DFT results

At the r²SCAN level, Zn2Fe2OTe3 in P-4m2 shows a density of states effective mass for electrons of 1.7 m0, an effective DOS N_c (T = 300 K) of 5.6e+19 cm^-3, a CB1–CB2 separation within the CBM spin channel of 0.11 eV, an effective mass of holes of 1.2 m0, a density-of-states mass m_d* for holes of 3.4 m0 and a N_v at 300 K of 1.6e+20 cm^-3.

At the r²SCAN level, Zr2RuIr3Si4 in P-4m2 shows a nearest-neighbour bond length d(Ir–Si) of 2.30 angstrom, a nearest-neighbour bond length d(Ru–Si) of 2.37 angstrom and a nearest-neighbour bond length d(Zr–Ir) of 3.09 angstrom.

At the r²SCAN level, KHg2F8 in P-1 shows a N(E_F) including spin-orbit coupling of 0.36 per eV per atom.

According to r2SCAN+rVV10, Ag3Bi8S13 in C2/m has an average Bader volume of Ag of 19.5 Å3, an average Bader volume of Bi of 22.6 Å3 and an average Bader volume of S of 26.0 Å3.

According to r2SCAN+rVV10, HfTiS4 in P2/m has a magnitude of the Ti quadrupole coupling constant of 7.62 MHz and a highest NQR transition frequency for Ti of 1.63 MHz.

According to r²SCAN, Co2RuGa4 in I4/mmm has a magnetization M of 0.09 μ_B/atom.

According to r²SCAN, Sc4Pd2PtAg in R-3m has a real dielectric function ε_1(633 nm) of -5.4 and an imaginary relative permittivity (2nk) at 633 nm of 6.1.

At the r²SCAN level, ScHf3Co4 in Pmmm shows an average Bader volume of Sc of 10.6 Å3, an average Bader volume of Hf of 14.1 Å3 and an average Bader volume of Co of 18.4 Å3.

According to r²SCAN, KPuSn2F8 in P-1 has a formation enthalpy of -3.06 eV per atom.

At the r2SCAN+U level, LiTi2O4 in P2/m shows a formation enthalpy of -3.07 eV per atom.

At the r²SCAN level, Zr2ZnAs in P21/m (remark: metallic, and in good metals electrons carry most of the heat) shows a bulk modulus divided by modulus of rigidity of 1.68, a longitudinal speed of sound of 5.67 km/s, a transverse elastic wave velocity v_t of 3.26 km/s, a mean acoustic wave velocity of 3.62 km/s, a θ_D of 407 K and a κ_L,min of 0.97 W/(m·K).

According to r²SCAN, CaCu3O4 in Pm-3n has an electric field gradient (EFG) V_zz at calcium nuclei of 0.25 ×10²¹ V/m², an EFG asymmetry (Ca) of 0.53, a magnitude of the Ca quadrupole coupling constant of 0.244 MHz, a highest NQR transition frequency for Ca of 0.051 MHz, an electric field gradient (EFG) V_zz at copper nuclei of -1.28 ×10²¹ V/m² and an EFG asymmetry (Cu) of 0.73.

According to r2SCAN+U, SrMn(PO4)2 in P-1 has a calculated E_g of 1.06 eV.

According to r2SCAN+rVV10, Ni2AsTe2 in P63/mmc has a reflectance (λ = 450 nm) of 53 %, a reflectance (λ = 550 nm) of 61 %, a reflectance (λ = 633 nm) of 60 % and a reflectance (λ = 650 nm) of 61 %.

At the r2SCAN+rVV10 level, Cs2PtCl4 in P4/mmm shows a magnitude of the Cl quadrupole coupling constant of 39.0 MHz and a highest NQR transition frequency for Cl of 19.6 MHz.

According to r²SCAN, Pd2Pt5Ga in Pbam has an average Bader volume of Pd of 14.1 Å3, an average Bader volume of Pt of 16.3 Å3 and an average Bader volume of Ga of 10.6 Å3.

At the r2SCAN+rVV10 level, K3HgBr5 in I4/mcm shows a nearest-neighbour bond length d(Hg–Br) of 2.61 angstrom and a nearest-neighbour bond length d(K–Br) of 3.19 angstrom.

At the r2SCAN+rVV10 level, Rb2HgTe2 in Ibam shows an effective electron mass in the b direction of 0.71 m0, an electron effective mass along the a axis of 1.1 m0 and an effective electron mass in the c direction of 1.8 m0.

At the r²SCAN level, SrCo4Sb12 in Im-3 shows a magnetization M of 0.12 μ_B/atom.

At the r2SCAN + SOC level, Na6BaBr8 in Fm-3m shows a r2SCAN+SOC band gap of 4.72 eV.

According to r2SCAN + SOC, AsP2O7 in P1 has a valence-band spin splitting of 0.00 meV and a spin-splitting energy ΔE (CB) of 0.00 meV.

According to r²SCAN, Mn6FeSnN2 in P4/mmm has a reflectance (λ = 450 nm) of 46 %, a reflectance (λ = 550 nm) of 47 %, a reflectance (λ = 633 nm) of 50 % and a reflectance (λ = 650 nm) of 50 %.

At the r2SCAN+rVV10 level, Ba2ScHfSe6 in Fm-3m shows an incompressibility of 62 GPa.

According to r2SCAN shifted to the HSE06 gap, K2TlCdF5 in Immm has a refractive index n along [100] at λ = 589 nm of 1.58, a real part of the refractive index for E ∥ b at 589 nm of 1.58 and a c-axis refractive index at 589 nm of 1.57.